First-principles data

iron silicide (Fe4Si7) (space group P-4c2) was studied in DFT (r2SCAN), where its volume per atom equals 11.7 A^3/atom. The (101) face of scandium ruthenium carbide (Sc3RuC4) (space group Immm) was studied in DFT (r2SCAN), where its surface energy γ equals 2.14 J/m2.